Calculated properties

We ran r2SCAN meta-GGA on the (11$\bar{1}$) face of Ag$_3$NiPd$_6$Se$_8$ (silver nickel palladium selenide) (space group P1, no. 1) and found that its surface energy is 0.68 J/m².
When the (311) face of Au$_2$AgPb intermetallic (space group Fm$\bar{3}$m, no. 225) is calculated with r²SCAN+rVV10 (remark: perhaps lowered by a distortion), the surface energy is 0.92 J/m².
We ran r2SCAN meta-GGA on the (11$\bar{2}$1) face of NaSrP (sodium strontium phosphide) (space group P$\bar{6}$2m, no. 189) (remark: may be polar) and found that its surface energy is 0.73 J/m².
When the (11$\bar{1}$) face of CaMnZnP$_2$ (calcium manganese zinc phosphide) (space group P2/m, no. 10) is calculated with r2SCAN meta-GGA, the surface energy is 0.66 J/m².
When BiSbCl$_8$ (120) (space group P2, no. 3) is calculated with r²SCAN+rVV10, the surface energy is 0.12 J/m².
We ran r²SCAN+U on the (001) face of K$_2$MnV$_2$O$_7$ (potassium manganese vanadium oxide) (space group P$\bar{4}$2$_1$m, no. 113) and found that its surface energy is 0.35 J/m².
When the (110) face of Cr$_3$Mn$_2$ intermetallic (space group I4/mmm, no. 139) is calculated with r²SCAN+rVV10, the surface energy is 2.44 J/m².
When the (001) surface of NiPd2Ag (space group P4/mmm) is calculated with r2SCAN meta-GGA, the surface energy is 1.31 J/m².
We ran r2SCAN meta-GGA on the (100) face of CrTe$_2$ (chromium telluride) (space group Pa$\bar{3}$, no. 205) and found that its surface energy is 0.34 J/m².
When the (111) surface of Co3Se4 (space group C2/c) is calculated with r2SCAN meta-GGA, the surface energy is 0.62 J/m².
We ran r2SCAN meta-GGA on Si$_7$C (310) (space group P$\bar{4}$3m, no. 215) and found that its surface energy is 1.27 J/m².
When B$_2$O$_3$ (010) (space group Cc, no. 9) is calculated with r2SCAN meta-GGA, the surface energy is 0.75 J/m². As measured, B2O3 (phase not stated) has a mean surface energy of 0.096 J/m² (solid).
We ran r2SCAN meta-GGA on the (021) surface of Mn2Ir (space group Cmcm) and found that its surface energy is 2.05 J/m².
We ran r2SCAN meta-GGA on the (11-23) surface of LaHg2 (space group P63/mmc) and found that its surface energy is 0.77 J/m².
When the (201) face of LiTaNb$_2$N$_4$ (lithium tantalum niobium nitride) (space group Pmma, no. 51) is calculated with r2SCAN meta-GGA, the surface energy is 2.11 J/m².
When the (110) surface of MnFe2IrB2 (space group I41md) is calculated with r2SCAN meta-GGA, the surface energy is 2.23 J/m².